DFT results

At the r2SCAN+rVV10 level, Ba3YAs3 in P2_1/c shows a formation energy of -1.42 eV per atom.
At the r2SCAN+rVV10 level, Ba4Fe2S4I5 in I4/m shows a formation energy of -1.78 eV per atom.
According to r2SCAN+U, MgZnCoF6 in P-31c has a formation energy of -2.90 eV per atom.
At the r2SCAN meta-GGA level, K3CeF8 in Pm-3m shows a formation energy of -3.19 eV per atom.
According to r2SCAN meta-GGA, K2SrCeO4 in P2/m has a formation energy of -2.73 eV per atom.
At the r2SCAN meta-GGA level, TiTaNi6 in P-6m2 shows a formation energy of -0.39 eV per atom.
At the r2SCAN meta-GGA level, TiPtCu2Zn in P2_1/m shows a formation energy of -0.39 eV per atom.
At the r2SCAN+U level, RbNa2NpCl6 in R3 shows a formation energy of -2.24 eV per atom.